{"compound": "GaAs", "method": "HSEsol", "calculated E_gap [eV]": 1.32, "observed": "band gap = 1.4 eV (cubic, 298 K)"}